Simulation summary

Within rev-vdW-DF2, the reaction Ir(C2H4)2(Cp)* → Ir(C2H4)2* + (Cp)* on Ir(111) precovered with 1.9 (Cp) per nm² (cell cross-section 1.61 nm^2) (remark: this method missed its lab check on clean surfaces' barriers; the layer has a lower arrangement that the search missed; the path may rise further; only an estimate, as no saddle converged) is found to have an activation energy (E_a) relative to the adsorbed reactant state of 1.02 eV. H₂O₂(ads) → OOH(ads) + H(ads) on Me-amd-precovered (2.5 nm⁻²) Rh(111) (1.57 nm² cell, Me-amd: N,N'-dimethylacetamidinate) was studied in RPBE//rev-vdW-DF2 (remark: a reactant or product has no intact minimum), where its activation energy (E_a) relative to the adsorbed reactant state equals 0.76 eV. Within r2SCAN+rVV10//rev-vdW-DF2, CH₃OH(a) → CH₃O(a) + H(a) on Ru(0001) precovered with 1.3 1,5-COD/nm² (1.59 nm² cell, cod: 1,5-cyclooctadiene) (remark: the same calculation in rev-vdW-DF2 missed its lab check on clean surfaces' barriers) is found to have an activation energy (E_a) relative to the adsorbed reactant state of 0.62 eV and a reverse barrier referenced to the products adsorbed separately of 1.41 eV. Within rev-vdW-DF2, the decomposition of SiBr₃I* into SiBr₃* and I* over the Mo/Si-terminated (110) facet of MoSi₂ in its tetragonal phase (remark: this method missed its lab check; the barrier may be too low, as DFT didn't follow the whole path) is found to have an activation energy (E_a) relative to the adsorbed reactant state of 0.32 eV and a transition-state energy referenced to the vapor-phase reactant of -2.44 eV.